Calculations on cubic aluminum nitride in Pa-3, no. 205 with HSE06 hybrid DFT yield a calculated E_gap of 3.56 eV. Measurements on AlN (P63mc) find a band gap of 6.28 eV. Calculations on orthorhombic RuIrTaSe6 in Pnma, no. 62 with r2SCAN+rVV10 yield a formation energy from the elements of -0.63 eV atom⁻¹.